First-principles data

compound; space group; case; theory; remark; result
rhombohedral Ti₂InN(112̄0) surface; R3m; 7.6 Å slab; DFT-HSE06; -; density of states within about 0.2 eV of the Fermi level 0.466 states/eV per atom
tetragonal Ga₅P₄Sb; I4̄; -; PET-OMAD-S+D3(BJ) (machine-learned potential); without LO-TO splitting; highest zone-center phonon frequency 386 cm-1